Calculations on InTaSe4 (P2/c) (+2% uniaxial strain along [100], other dimensions held) with r2SCAN yield a density of electronic states g(E) within roughly 0.4 eV on either side of the Fermi level of 0.133 states/eV per atom, an E(ε) − E(0) of 2.463 meV atom⁻¹ and a longitudinal stress in uniaxial tension (+) or compression (−) of 1.581 GPa. Calculations on ordered ZnSn0.5Ge0.5Sb2 (I-4) with SevenNet-l3i5 (machine-learned potential) yield a Voigt–Reuss–Hill shear modulus of 11.33 GPa, an isotropic Young's modulus in the Voigt–Reuss–Hill (VRH) scheme of 30.88 GPa, an elastic tensor component C11 of 48.31 GPa, an elastic tensor component C12 of 32.37 GPa, an elastic tensor component C13 of 31.56 GPa and an elastic tensor component C33 of 48.61 GPa.